crystal	symmetry	case	method	remark	result
GaTi₃(100) surface	Pmmn, #59	9.2 Å thick film	r²SCAN+rVV10	-	WF 4.43 eV
Ni₂Cu₂Fe₂Pd	P1̄, #2	-	HSE06	-	density of electronic states g(E) within roughly 0.4 eV on either side of the Fermi level 0.296 states/eV per atom; degree of spin polarisation around EF -28.32 %; maximum site-projected spin moment 3.350 μB
PdPt₆V	P4/mmm, #123	-	r²SCAN	-	lattice parameter a 3.906 Å; c 7.795 Å
Ga₂RuCa	Pnma, #62	-	HISS	-	density of electronic states g(E) within roughly 0.4 eV on either side of the Fermi level 0.368 states/eV per atom
CuRh₂Zr	P4/mmm, #123	Zn_Cu defect, substituted fraction x = 1/8	HISS	doubtful	density of electronic states g(E) within roughly 0.4 eV on either side of the Fermi level 0.370 states/eV per atom
Al₂CO	R3̄m, #166	Sn_Al defect (next to 6 C), substituted fraction x = 1/16	LDA	doubtful: it includes the strain energy of another functional's geometry	substitution energy E_sub 4.55 eV
Pd₉Zr₂Mg	P4/mmm, #123	neutral Zr_Pd defect (site 3 of 4), 24-atom supercell, referenced to the pure elements	r²SCAN+SOC	doubtful: it includes the strain energy of another functional's geometry	E_form 1.82 eV
BiMgS₂Br	-	thin (100)-oriented layer, ca. 13 Å thick, in the ordered crystal's own setting	GGA-PBEsol	-	VBM depth below vacuum 5.23 eV
CaBaSb	P4/nmm, #129	-	GGA-PBEsol	-	density of electronic states g(E) within roughly 0.2 eV on either side of the Fermi level 1.603 states/eV per atom
IrCaB	C2/m, #12	-	r²SCAN	-	density of electronic states g(E) within roughly 0.4 eV on either side of the Fermi level 0.262 states/eV per atom
V₅Se₄	I4/m, #87	-	HSE06	doubtful: it includes the strain energy of another functional's geometry	ΔEf -0.77 eV/atom
VMoS₃Te	P3m1, #156	I_Te defect (next to 3 Mo), with 25% iodine	rVV10	-	density of electronic states g(E) within roughly 0.4 eV on either side of the Fermi level 0.407 states/eV per atom; degree of spin polarisation around EF -26.44 %; total spin magnetic moment of the cell 3.049 μB; maximum site-projected spin moment 0.795 μB
Al₅PAsSb₃	Imm2, #44	-	GGA-PBEsol	-	ΔEf -0.23 eV/atom
HgTi₂Cl₄	P1̄, #2	Br_Cl defect (site 2 of 2), substituted fraction x = 1/16	HSE06+D3(BJ)	doubtful: the cells may differ in a second way, such as a distortion that only some of them made, so their differences needn't come from the stated change	computed widest DOS gap near the Fermi level EF 0.874 eV; computed gap between the highest occupied and lowest unoccupied levels 0.874 eV
MoZr₄HfN₆	P3m1, #156	C_N defect (site 4 of 6), substituted fraction x = 1/24	HSE06	-	density of electronic states g(E) within roughly 0.4 eV on either side of the Fermi level 0.314 states/eV per atom
Pd₃As₂(010) surface	Ibam, #72	15.4 Å thick film	GGA-PBEsol	-	computed Eg 0.00 eV